Computed values

| formula | space group | functional | average nearest-neighbor distance around Hf (CN = 2) [Å] |
|---|---|---|---|
| Hf5ZrZn2O2 | Amm2 | r2SCAN | 2.260 |
| Hf5ZrCoIn2 | Amm2 | r2SCAN | 2.819 |